DFT results

## ZrS3 (space group P21/m)
HSE06+D3(BJ) results
theoretical widest gap near the Fermi level: 1.881 eV
theoretical gap between filled and empty levels: 1.881 eV
observed: optical gap 2.2 eV (ZrSe3 type, optical absorption)

## In₃BiSb₂Te₉ (space group P1, #1)
r2SCAN+rVV10 results
theoretical widest gap near the Fermi level: 0.232 eV
theoretical gap between filled and empty levels: 0.232 eV

## BeCd4SSe4 (space group R3m)
DFT (LDA) results
theoretical widest gap near the Fermi level: 0.599 eV
theoretical gap between filled and empty levels: 0.599 eV

## AlIn₇PAs₇ (space group Pmm2, #25)
DFT-HSE06 results
theoretical widest gap near the Fermi level: 0.754 eV
theoretical gap between filled and empty levels: 0.754 eV